{"formula": "amorphous Si3N4 with 4.3 NH2 and 4.3 NH per nm²", "case": "reaction [C5H7O2]* + Hf(NO3)4 → NO3* + [C5H7O2]Hf(NO3)3 at a full inhibitor layer of acetylacetone (enol) (bound by Hacac + NH2* → C5H7O2* + NH3; 3.4 per nm²), less one molecule per cell,, 1.16 nm² cell", "xc": "r2SCAN+rVV10", "remark": "not checked against measurements; from a constrained structure, not a true saddle; its edge-sharing tetrahedra may be unusually reactive; one patch of a glass that a learned potential made; the slab has a lower form", "TS energy relative to separated reactants [eV]": 0.97, "E_a from the adsorbed state [eV]": 2.70}
{"formula": "a-C:H with 36 at.% H (modeled as C96H54)", "case": "reaction C=C + HF → C(F)-CH of one molecule with one C=C bond, at one 1.32 Å bond picked as typical, with the attacked C bonded to 3 C, and the double bond's other C to 3 C at angles of 116° and 126° to the bond", "xc": "rev-vdW-DF2 on r2SCAN+rVV10 geometries", "remark": "barely checked against measurements; the glass is a bond-switching model; probably about 0.2 eV too low, to judge by coupled cluster on molecules", "transition-state energy relative to the gas-phase molecule and pristine glass [eV]": 1.73, "reaction barrier measured from the molecule's most stable state beside the bond [eV]": 2.22}
{"formula": "Cu2O(100) surface bearing 5.6 bridging OH groups per nm², representing the native oxide of copper", "case": "reaction O-H* + Hf(OtBu)4 → O-Hf(OtBu)3* + tBuOH (Hf(OtBu)4 = tetrakis(tert-butoxo)hafnium), 1.43 nm² cell", "xc": "HSE06-D3(BJ)//r2SCAN+rVV10", "remark": "r2SCAN+rVV10 missed its lab check on barriers; crowded by its periodic images", "TS energy relative to separated reactants [eV]": -1.13}
{"formula": "methylated amorphous SiO2 (a model of SiOCH), with 2.8 Si-CH3 and 1.4 OH per nm²", "case": "reaction [C8H17O3P]H* + RuO4 → [C8H17O3P]ORuO2(OH)* at a full inhibitor layer of octylphosphonic acid (bound by OctPO3H2 + OH* → PC8H18O3* + H2O; 0.7 per nm²), 1.45 nm² cell", "xc": "rev-vdW-DF2//r2SCAN+rVV10", "remark": "not checked against measurements; one patch of a glass that a learned potential made; the slab may have a lower form", "TS energy relative to separated reactants [eV]": 0.57, "E_a from the adsorbed state [eV]": 0.87, "ΔE, separated reactants → adsorbed products [eV]": -1.27}
{"formula": "hydroxylated m-ZrO2(-111), bridging OH coverage 4.5 nm⁻²", "case": "reaction O-[C3H9Si]* + MoO2Cl2 → O-MoO2Cl* + [C3H9Si]Cl at a full inhibitor layer of (dimethylamino)trimethylsilane (bound by SiMe3(NMe2) + H* → SiC3H9* + C2H7N; 3.0 per nm²), less one molecule per cell,, 1.33 nm² cell", "xc": "rev-vdW-DF2//r2SCAN+rVV10", "remark": "not checked against measurements", "TS energy relative to separated reactants [eV]": -0.30, "E_a from the adsorbed state [eV]": 1.37, "ΔE, separated reactants → adsorbed products [eV]": -1.79, "reaction energy including product desorption, relative to the separated reactants [eV]": -1.03}
{"formula": "phosphosilicate glass with one P to eight Si (modelled as Si32P4O74)", "case": "reaction Si-O + HCl → Si-Cl + H-O of one molecule with one Si-O bond, lowest found in a search over such bonds", "xc": "r2SCAN+rVV10", "remark": "barely checked against measurements; the glass is a bond-switching model; probably about 0.2 eV too low, to judge by coupled cluster on molecules", "transition-state energy relative to the gas-phase molecule and pristine glass [eV]": 0.58}
{"formula": "amorphous organosilicate dielectric (SiCOH) averaging 0.33 methyl groups per silicon atom (simulated as Si30C10O55H30)", "case": "reaction Si-O + HCl → Si-Cl + H-O of one molecule with one Si-O bond, lowest found in a search over such bonds", "xc": "PBE0-D3(BJ) on r2SCAN+rVV10 geometries", "remark": "barely checked against measurements; the glass is a bond-switching model; probably about 0.2 eV too low, to judge by coupled cluster on molecules", "transition-state energy relative to the gas-phase molecule and pristine glass [eV]": 0.78}
{"formula": "bare W(110)", "case": "reaction [C2H3O2]* + HfCp(OMe)3 → OMe* + [C2H3O2]Hf(C5H5)(OMe)2* (HfCp(OMe)3 = (cyclopentadienyl)trimethoxohafnium) at a full inhibitor layer of acetic acid (bound by AcOH → C2H3O2* + ½ H2; 7.4 per nm²), less one molecule per cell,, 1.48 nm² cell", "xc": "optB88-vdW//r2SCAN+rVV10", "remark": "not checked against measurements; from a constrained structure, not a true saddle", "TS energy relative to separated reactants [eV]": 4.40, "E_a from the adsorbed state [eV]": 4.88}
{"formula": "bare Mo(110) surface", "case": "reaction MoCl5 → MoCl4* + Cl* at a full inhibitor layer of isopropanol (bound by iPrOH → C3H7O* + ½ H2; 3.9 per nm²), 1.54 nm² cell", "xc": "rev-vdW-DF2//r2SCAN+rVV10", "remark": "not checked against measurements; other bonds change too; the inhibitors move aside, over an unknown barrier", "TS energy relative to separated reactants [eV]": -4.44, "ΔE, separated reactants → adsorbed products [eV]": -4.58}
{"formula": "a-HfO2 (6.7 OH/nm²)", "case": "reaction O-H* + MoCl5 → O-MoCl4* + HCl at a full inhibitor layer of (dimethylamino)trimethylsilane (bound by SiMe3(NMe2) + H* → SiC3H9* + C2H7N; 2.5 per nm²), 1.19 nm² cell", "xc": "rev-vdW-DF2//r2SCAN+rVV10", "remark": "not checked against measurements; from a constrained structure, not a true saddle; one patch of a glass that a learned potential made", "TS energy relative to separated reactants [eV]": 0.11, "E_a from the adsorbed state [eV]": 0.71, "inhibitor-induced shift in transition-state energy (inhibited minus uninhibited surface, each at its best site) [eV]": 1.74}
{"formula": "amorphous silicon oxycarbide with 9% C and no H (modelled as Si42C10O64)", "case": "reaction Si-C + NH3 → Si-NH2 + H-C of one molecule with one Si-C bond, at one 1.94 Å bond picked for a low transition state, with the attacked Si bonded to 3 O and 1 C, and the leaving C to 4 Si at angles of 106°, 110° and 114° to the bond", "xc": "r2SCAN on r2SCAN+rVV10 geometries", "remark": "barely checked against measurements; the glass is a bond-switching model; probably about 0.2 eV too low, to judge by coupled cluster on molecules", "transition-state energy relative to the gas-phase molecule and pristine glass [eV]": 0.45, "reaction barrier measured from the molecule's most stable state beside the bond [eV]": 0.96}
{"formula": "Si(100)-(2×1), with one H on each dimer atom, carrying the product of MoO2Br2 → MoOBr2(H)* + O* (with what it took from the surface in brackets)", "case": "reaction MoHOBr2* + H2 → MoH2OBr* + HBr, 1.18 nm² cell", "xc": "HSE06-D3(BJ)//r2SCAN+rVV10 with a ωB97M-V cluster correction", "remark": "not checked against measurements", "TS energy relative to separated reactants [eV]": 0.74, "ΔE, separated reactants → adsorbed products [eV]": 0.18, "reaction energy including product desorption, relative to the separated reactants [eV]": 0.43, "energy required to desorb the gaseous product [eV]": 0.25}
{"formula": "bare Cu(111) surface", "case": "reaction [C2H5O]* + Ru(EtCp)2 → EtCp* + [C2H5O]Ru(EtCp) (Ru(EtCp)2 = bis(ethylcyclopentadienyl)ruthenium) at a full inhibitor layer of ethanol (bound by EtOH → C2H5O* + ½ H2; 4.7 per nm²), less one molecule per cell,, 1.48 nm² cell", "xc": "optB88-vdW//r2SCAN+rVV10", "remark": "not checked against measurements; a lower path may exist; an inhibitor lifts off the surface, over an unknown barrier; from a constrained structure, not a true saddle", "TS energy relative to separated reactants [eV]": 1.63, "E_a from the adsorbed state [eV]": 2.56}
{"formula": "bare Ru(0001)", "case": "reaction RuCp2 → C10H9Ru* + H* (by C-H scission; RuCp2 = bis(cyclopentadienyl)ruthenium) at a full inhibitor layer of acetylacetone (enol) (bound by Hacac → C5H7O2* + ½ H2; 2.5 per nm²), less one molecule per cell,, 1.57 nm² cell", "xc": "r2SCAN+rVV10", "remark": "not checked against measurements", "TS energy relative to separated reactants [eV]": -0.48, "E_a from the adsorbed state [eV]": 0.39, "inhibitor-induced shift in transition-state energy (inhibited minus uninhibited surface, each at its best site) [eV]": 1.60, "ΔE, separated reactants → adsorbed products [eV]": -0.84}
{"formula": "a-ZrSiO4", "case": "reaction Si-O + H2O → Si-OH + H-O of one molecule with one Si-O bond, at one 1.64 Å bond picked for a low transition state, with the attacked Si bonded to 4 O, and the leaving O to 1 Si and 2 Zr at angles of 100° and 137° to the bond", "xc": "rev-vdW-DF2 on r2SCAN+rVV10 geometries", "remark": "barely checked against measurements; a learned potential made the glass; other bonds change too; probably about 0.2 eV too low, to judge by coupled cluster on molecules; the search is unsure in glasses with a metal; the highest of 2 saddles; the attacked bond doesn't fully break", "transition-state energy relative to the gas-phase molecule and pristine glass [eV]": 0.07}
{"formula": "bare TiN(100)", "case": "reaction MoOF4 → MoOF3* + F* at a full inhibitor layer of butanethiol (bound by BuSH → C4H9S* + ½ H2; 5.6 per nm²), 1.78 nm² cell", "xc": "r2SCAN+rVV10", "remark": "not checked against measurements; other bonds change too; the inhibitors move aside, over an unknown barrier; the reference layer relaxed to a lower form; the top may be a constrained point on the way into the layer", "TS energy relative to separated reactants [eV]": 0.52, "inhibitor-induced shift in transition-state energy (inhibited minus uninhibited surface, each at its best site) [eV]": 4.57}
{"formula": "hydrogenated amorphous silicon, with 10% H (modelled as H12Si108)", "case": "reaction Si-Si + H2O → Si-OH + H-Si of one molecule with one Si-Si bond, at one 2.37 Å bond picked as typical, with the attacked Si bonded to 4 Si, and the leaving Si to 4 Si at angles of 90°, 96° and 116° to the bond", "xc": "rev-vdW-DF2 on r2SCAN+rVV10 geometries", "remark": "barely checked against measurements; a learned potential made the glass; some cells of the glass have a lower form; probably about 0.2 eV too low, to judge by coupled cluster on molecules; the highest of 2 saddles; a higher saddle may lie on the way", "transition-state energy relative to the gas-phase molecule and pristine glass [eV]": 2.51}
{"formula": "a-Al2O3", "case": "reaction Al-O + CH3OH → Al-OCH3 + H-O of one molecule with one Al-O bond, at one 1.91 Å bond picked as typical, with the attacked Al bonded to 5 O, and the leaving O to 4 Al at angles of 91°, 92° and 156° to the bond", "xc": "PBE0-D3(BJ) on r2SCAN+rVV10 geometries", "remark": "barely checked against measurements; a learned potential made the glass; other bonds change too; probably about 0.2 eV too low, to judge by coupled cluster on molecules; the search is unsure in glasses with a metal; the attacked bond doesn't fully break; includes a lasting rearrangement of the glass", "transition-state energy relative to the gas-phase molecule and pristine glass [eV]": 4.14}
{"formula": "OSG network (SiCOH) of composition Si27C18O45H54 with 1.5 silicon atoms per CH3 group", "case": "reaction Si-O + HBr → Si-Br + H-O of one molecule with one Si-O bond, at one 1.61 Å bond picked as typical, with the attacked Si bonded to 4 O, and the leaving O to 2 Si at an angle of 145° to the bond", "xc": "r2SCAN on r2SCAN+rVV10 geometries", "remark": "barely checked against measurements; the glass is a bond-switching model; probably about 0.2 eV too low, to judge by coupled cluster on molecules", "transition-state energy relative to the gas-phase molecule and pristine glass [eV]": 1.53, "reaction barrier measured from the molecule's most stable state beside the bond [eV]": 1.73}
{"formula": "a-SiOₓ (x = 1.75, Si40O70 model)", "case": "reaction Si-O + HF → Si-F + H-O of one molecule with one Si-O bond, at one 1.63 Å bond picked as typical, with the attacked Si bonded to 3 O and 1 Si, and the leaving O to 2 Si at an angle of 147° to the bond", "xc": "r2SCAN on r2SCAN+rVV10 geometries", "remark": "barely checked against measurements; the glass is a bond-switching model; probably about 0.2 eV too low, to judge by coupled cluster on molecules; the attacked bond doesn't fully break", "transition-state energy relative to the gas-phase molecule and pristine glass [eV]": 1.33, "reaction barrier measured from the molecule's most stable state beside the bond [eV]": 1.58}
{"formula": "clean (001) surface of C54-type TiSi2", "case": "reaction Ru(tmm)(CO)3 → Ru(tmm)(CO)2* + CO* (Ru(tmm)(CO)3 = tricarbonyl(trimethylenemethane)ruthenium) at a full inhibitor layer of aniline (bound by aniline → C6H6N* + H*; 4.5 per nm²), less one molecule per cell,, 1.57 nm² cell", "xc": "optB88-vdW//r2SCAN+rVV10", "remark": "not checked against measurements; a spectator ligand has slipped on or left its metal; from a constrained structure, not a true saddle; other bonds change too; the inhibitors move aside, over an unknown barrier; the slab has a lower form; the top may be a constrained point on the way into the layer", "TS energy relative to separated reactants [eV]": 0.76, "E_a from the adsorbed state [eV]": 1.59, "inhibitor-induced shift in transition-state energy (inhibited minus uninhibited surface, each at its best site) [eV]": 2.94}